Formula	Space group	Case	Method	E_surf [J/m2]
As1 Ge1 Pd2	Pmn21, no. 31	(111)-oriented surface	r2SCAN	0.84